rock-salt scandium monosulfide in Fm-3m, relaxed using the r2SCAN functional | HSE06 + Boltzmann transport with a constant mean free path (remark: the same calculation in r2SCAN missed its lab check) | initial slope dρ_H/dB of the ordinary Hall resistivity at 295 K (negative if electron-like): -1.79 ×10⁻¹⁰ m³/C